Simulation summary

When N3 Nb1 Ti1 W1 [P3m1] is calculated with GGA-PBEsol, the mean density of states in a window of roughly ±0.2 eV centred on E_F is 0.419 states/eV per atom. We ran LDA on S2 Ti1 [P-3m1] and found that its mean density of states in a window of roughly ±0.2 eV centred on E_F is 0.208 states/eV per atom and its average v_F is 3.554 10⁵ m/s. We ran r2SCAN+rVV10 on a freestanding sheet of Hf1 Pt1 S2 Te2 (uniaxial Δa/a_0 = +1.5%, with a the shortest lattice vector) (remark: doubtful) and found that its mean density of states in a window of roughly ±0.2 eV centred on E_F is 0.251 states/eV per atom. We ran GGA-PBE on HfCrN2 [Imm2] (on the lattice of HfMoN2) and found that its mean density of states in a window of roughly ±0.2 eV centred on E_F is 0.403 states/eV per atom, its degree of spin polarisation around E_F is -48.91 % and its largest on-site spin moment is 2.031 μ_B. We ran GGA-PBE on Cu2AsBr [P3m1] and found that its mean density of states in a window of roughly ±0.2 eV centred on E_F is 0.383 states/eV per atom and its average v_F is 4.771 10⁵ m/s. We ran SCAN on C1 Nb1 Ta1 [P2/m] and found that its mean density of states in a window of roughly ±0.2 eV centred on E_F is 0.253 states/eV per atom. When Mo1 Se4 Sn1 [P-6m2] (cell parameters taken from SnMoS4) is calculated with rev-vdW-DF2, the mean density of states in a window of roughly ±0.2 eV centred on E_F is 0.396 states/eV per atom. When a sheet of AlSb is calculated with GGA-PBEsol, the mean density of states in a window of roughly ±0.2 eV centred on E_F is 0.506 states/eV per atom.